Calculated properties

Q: What does r²SCAN-D4//ωB97X-D3(BJ) give for the gas-phase DI channel e⁻ + SnHF2 → 2e⁻ + SnF2⁺ + H (remark: not checked against measurements)?
A: The minimum energy thermochemically required for the reaction at 0 K is 11.82 eV.

Q: What does r²SCAN-D4//ωB97X-D3(BJ) give for the gas-phase dissociative electron attachment e⁻ + MoO2Cl2(OMe2) → MoOCl2(OMe2)⁻ (as loosely held pieces) + O (remark: not checked against measurements)?
A: The minimum energy thermochemically required for the reaction at 0 K is 4.72 eV.

Q: What does r²SCAN-D4//ωB97X-D3(BJ) give for the gas-phase ion-pair formation e⁻ + Ga(allyl)2 → Ga(allyl)⁺ + allyl⁻ + e⁻ (remark: not checked against measurements)?
A: The minimum energy thermochemically required for the reaction at 0 K is 7.47 eV.

Q: What does PBE0-D3(BJ)//ωB97X-D3(BJ) give for the gas-phase ion-pair formation e⁻ + SiF3(NHtBu) → SiF3⁻ + NHtBu⁺ (rearranged) + e⁻ (remark: not checked against measurements)?
A: The minimum energy thermochemically required for the reaction at 0 K is 7.33 eV.

Q: What does PBE0-D3(BJ)//ωB97X-D3(BJ) give for the gas-phase dissociative ionization e⁻ + c-C5HF7 → C5F7⁺ (SMILES FC1=[C]C(F)(F)C(F)(F)C1(F)F) (rearranged) + H + 2 e⁻ (parent molecule: 1,3,3,4,4,5,5-heptafluorocyclopentene)?
A: The minimum energy thermochemically required for the reaction at 0 K is 12.79 eV.

Task: estimate the CCSD(T)//ωB97X-D3(BJ) result for the gas-phase dissociative electron attachment e⁻ + In(NHMe) → In⁻ + NHMe (remark: not checked against measurements; an atom's spin-orbit lowering may be too small).
Answer: minimum energy thermochemically required for the reaction at 0 K 2.43 eV

Task: estimate the CCSD(T)//ωB97X-D3(BJ) result for the gas-phase ion-pair formation e⁻ + BCl2(OMe) → BCl2⁺ + OCH3⁻ + e⁻ (remark: not checked against measurements).
Answer: minimum energy thermochemically required for the reaction at 0 K 11.66 eV

Q: What does PBE0-D3(BJ)//ωB97X-D3(BJ) give for the gas-phase ion-pair formation e⁻ + SbHMe → SbMe⁺ + H⁻ + e⁻ (remark: not checked against measurements)?
A: The minimum energy thermochemically required for the reaction at 0 K is 9.95 eV.